Calculated properties

With one-shot HSE06 on r2SCAN+rVV10 orbitals and geometries, we obtain for a free-standing (010) film of 4 cation layers cut from polar orthorhombic (Pca21) HfO2 (polar axis c, with 2 H2O taken up on each face per 26 Å² cell) (remark: the same calculation in r2SCAN+rVV10 missed its lab check; the bare film is only metastable) an energy change from the bare film (per H2O taken up, negative if favorable) of -1.633 eV.
Calculations on an O atom (neighbours Ga at 1.83 Å (which has 4 O), Ga at 2.04 Å (5 O), Ga at 2.06 Å (5 O), Ga at 2.10 Å (5 O)) in amorphous InGaO_x (In/Ga = 1/2) (pristine, quenched model 8, 1 eV broadening, energies calibrated against the measured ZnO peak) with r2SCAN with a full core hole (remark: such values missed their lab check; a learned potential made the glass) yield an onset of the O K-edge absorption (where the cross-section reaches 0.25 Mb) of 532.97 eV, a centroid of the O K-edge absorption (over 528 to 548 eV) of 539.05 eV, a peak energy of the O K-edge absorption (1st of 2 peaks) of 534.8 eV and a peak energy of the O K-edge absorption (2nd of 2 peaks) of 539.4 eV.
Calculations on a nearest-neighbor H_i–Mg_Al pair in AlN (charge +1, spin 1/2, about Cs symmetry, nucleus: N with 3 Al at 1.85 to 1.88 Å and 1 Mg at 1.98 Å, 3.29 Å from the atom with the most spin, mean of 2 alike) with r2SCAN on HSE06 geometries yield a quadrupole coupling eQVzz/h of ¹⁴N of 0.56 MHz and a net spin on the atom (in its Voronoi cell) of 0.070 electrons.
Calculations on the band of the Si-O stretch of OH bonded to Si (mixed with the motion of the slab's own bonds; bend of OH bonded to Hf and Si; 6 modes per cell) at the reacting site after the step O-H* + Hf(OiPr)4 → O-Hf(OiPr)3* + iPrOH on hydroxylated α-cristobalite SiO2(101) (single silanols, 4.9 OH/nm²) (1.6 nm² surface cell) with rev-vdW-DF2 (remark: not checked against measurements; the product may have lower forms) yield an infrared intensity (per cell, field normal to the surface) of 200 km/mol.